{"compound": "barium magnesium phosphide BaMg2P2", "space_group": "P-3m1, no. 164", "system": "(11-20)-oriented surface, against: water", "method": "r2SCAN+rVV10", "semilocal ionisation energy [eV]": 4.21, "semilocal electron affinity [eV]": 2.77}
{"compound": "calcium oxide CaO3", "space_group": "Aea2, no. 41", "system": "(100)-oriented surface", "method": "DFT-r2SCAN", "semilocal ionisation energy [eV]": 5.04, "semilocal electron affinity [eV]": 2.04}
{"compound": "MgCdSi2P4", "space_group": "I-4", "system": "(110) surface, against: GaP", "method": "r2SCAN+rVV10", "semilocal ionisation energy [eV]": 5.70, "semilocal electron affinity [eV]": 4.04}
{"compound": "bismuth oxide Bi4O7", "space_group": "P-1, no. 2", "system": "(102)-oriented surface, against: water", "method": "r2SCAN+rVV10", "semilocal ionisation energy [eV]": 6.23, "semilocal electron affinity [eV]": 4.73}
{"compound": "CdGa4Sb4Se", "space_group": "Imm2, no. 44", "system": "(010)-oriented surface", "method": "r2SCAN+rVV10", "semilocal ionisation energy [eV]": 4.63, "semilocal electron affinity [eV]": 3.99}
{"compound": "silver zinc gallium sulfide AgZnGaS3", "space_group": "Cm, no. 8", "system": "(010)-oriented surface, atoms: as cut", "method": "r2SCAN+rVV10", "semilocal ionisation energy [eV]": 5.06, "semilocal electron affinity [eV]": 3.78}
{"compound": "Li7NbO6", "space_group": "R3", "system": "(1-216) surface", "method": "r2SCAN+rVV10", "semilocal ionisation energy [eV]": 5.42, "semilocal electron affinity [eV]": 1.16}
{"compound": "Ca2Al2O5", "space_group": "Ima2", "system": "(010) surface", "method": "r2SCAN+rVV10", "semilocal ionisation energy [eV]": 6.43, "semilocal electron affinity [eV]": 2.13}